According to PBEsol, the neutral v_V defect (next to 6 O) in V3MgO4F4 (space group Pm) (supercell of 24 atoms) has a reflectance at 589 nm of 9.200 %, a refractive index at 589 nm of 1.693, an extinction coefficient at 589 nm of 0.454, a refractive index at 193 nm of 1.840 and an extinction coefficient at 193 nm of 0.882.
According to PBEsol, ordered Ba3.5Sr0.5IrS6 (space group R32) has a reflectance at 589 nm of 26.48 %, a refractive index at 589 nm of 3.078, an extinction coefficient at 589 nm of 0.341, a refractive index at 193 nm of 1.878 and an extinction coefficient at 193 nm of 1.615.